DFT-HSE06 run on TiNbCN (C2/m), (110) surface, 7.8 Å film finished: computed band gap = 0.0 eV
DFT-PBEsol run on FeNi₂ (I4/mmm, #139), (110) slab, 5.2 Å thick film finished: work function = 4.9 eV
r2SCAN+SOC run on In₃SbSe₂ (I4/mmm, #139), neutral indium-on-antimony antisite defect, 30-atom host supercell, chemical potentials taken from the elemental phases finished: formation energy = 0.4 eV
DFT-r2SCAN run on Ti₅ZnAl₂ (C2/m, #12), cadmium substitutional on aluminum, substitution level 1/8 finished: density of states within about 0.4 eV of the Fermi level = 0.954 states/eV per atom
WC run on Ga5N2PAs2 (R3m), (11-20) surface, 3.6 Å film finished: computed smallest direct gap = 2.078 eV
r2SCAN+rVV10 run on YFe2O4 (C2/m), neutral O vacancy (next to 1 Fe), 28-atom cell (remark: doubtful: a label or description may not fit the structure that was computed) finished: computed widest gap near the Fermi level = 0.586 eV, computed gap between filled and empty levels = 0.177 eV
GAM run on SrPdCuGe₂ (I4̄m2, #119), tin substitutional on germanium, substitution level 1/10 finished: density of states within about 0.4 eV of the Fermi level = 0.450 states/eV per atom
DFT (LDA) run on FeB4 (P63/mmc) finished: density of states within about 0.2 eV of the Fermi level = 0.322 states/eV per atom, spin polarisation near the Fermi level = 3.03 %, largest spin moment on one atom = 0.725 μB
DFT-r2SCAN run on chalcopyrite copper gallium ditelluride, platinum substitutional on gallium, substitution level 1/8 finished: lattice constant a = 6.040 Å, lattice constant c = 11.90 Å, mean distance from the doped site to its 4 nearest neighbours = 2.595 Å, change in volume per atom = -0.747 %
MS-B86bl run on Cs₃RbNa₂As₂ (P3m1, #156), (112̄0) slab, 5.4 Å thick film (remark: doubtful: it includes the strain energy of another functional's geometry) finished: surface energy = 0.1 J/m²
PET-OMat-S+D3(BJ) (machine-learned potential) run on In₇GaTe₂Se₆ (P3m1, #156), neutral gallium-on-selenium antisite defect (site 6 of 6), 48-atom host supercell, chemical potentials taken from the elemental phases finished: formation energy = 2.7 eV
HSE06+D3 run on PNF₂ (Cmc2₁, #36), antimony substitutional on phosphorus, substitution level 1/8 finished: computed widest gap near the Fermi level = 4.834 eV, computed gap between filled and empty levels = 4.834 eV